MS0 gives Cl1 Ge1 H3 (space group Cmc21, orthorhombic) a computed band gap of 5.45 eV.

HSE06+D3 gives CS2 (space group Cmce) (at 0.5 GPa) a computed band gap of 4.01 eV.

LDA predicts that Cd2 Hg3 S2 Te3 (space group Imm2, orthorhombic) (4.5 GPa) has a computed band gap of 0.00 eV.

vdW-DF-cx gives Al3 Ga2 Ni1 Sc3 (space group P-62m, hexagonal) a computed band gap of 0.00 eV.

LDA (VWN) gives Sn1 Te2 (space group P63mc, hexagonal) (under biaxial strain of -2% in the (0001) plane) a computed band gap of 0.00 eV.

HSE predicts that Mg1 Pd2 Zn1 (space group P4/mmm, tetragonal) (ordering with P4/mmm symmetry, 67% of pairs unlike) has a computed band gap of 0.00 eV.

HSE06+D3 gives Kr (space group Im-3m, cubic) a computed band gap of 8.64 eV. Measurements on Kr (solid, Fm-3m) find a band gap of 11.7 eV.

AM05 gives Cd2 Pt1 Y3 (space group P-3m1, trigonal) a computed band gap of 0.00 eV.

HSE12s gives Ca1 Na2 Se4 Si1 (space group I-42m, tetragonal) a computed band gap of 3.20 eV.

r2SCAN+D3(BJ) gives Sn4S5Se2Te (space group P3m1) (-2.25% uniaxial strain along [11-20], other dimensions held) a computed band gap of 0.00 eV.

PBEsol+DMFT gives Mo1 Te4 V2 (space group C2/m, monoclinic) a computed band gap of 0.00 eV.

r²SCAN gives Ge1 La3 S2 (space group C2/m, monoclinic) (chemically ordered, Immm) a computed band gap of 0.00 eV.

GGA-PBEsol gives O2 Si1 (space group P6322, hexagonal) (-0.8% uniaxial deformation along [0001]) a computed band gap of 5.51 eV. Experimentally, unstrained O2 Si1 (amorphous, fused silica) has a band gap of 9.0 eV (298 K).

HSE predicts that Ni1 O2 Rb3 (space group P42/mnm, tetragonal) has a computed band gap of 2.38 eV.

HSE predicts that Cu1 O6 Ta1 V1 (space group P-1, triclinic) (ordering with P-1 symmetry, 67% of pairs unlike) (remark: not the ground state) has a computed band gap of 2.97 eV.

PBEsol+SOC gives YIn4 (space group P21/m) a computed band gap of 0.00 eV.

rVV10 predicts that F4 Si1 (space group I-43m, cubic) has a computed band gap of 7.32 eV.

HISS predicts that AlB2-type MnB2 (+1.12% [1-100]/[0001] shear strain) has a computed band gap of 0.00 eV. In the lab, unstrained MnB2 (P6/mmm) shows a band gap of 0 eV (a metal, no gap).

GW (G0W0 from r2SCAN) predicts that Mo1 S1 Se3 Te2 W2 (space group P1, triclinic) (ordering with Cm symmetry, 42% of pairs unlike) has a computed band gap of 1.30 eV.

HISS gives Nb1 Ru2 Ta3 (space group P1, triclinic) a computed band gap of 0.00 eV.

r²SCAN predicts that C1 Ta2 (space group Pnma, orthorhombic) has a computed band gap of 0.00 eV. Experimentally, C1 Ta2 (hexagonal) has a band gap of 0 eV (metallic, no gap).

HSE predicts that Nb1 O6 Ta1 V2 (space group R3, rhombohedral) (in the ferromagnetic phase) has a computed band gap of 0.00 eV.

r2SCAN+rVV10 gives CO (space group Pnma) a computed band gap of 5.81 eV.

WC gives B2 In1 N4 Sc1 (space group P3m1, trigonal) a computed band gap of 1.24 eV.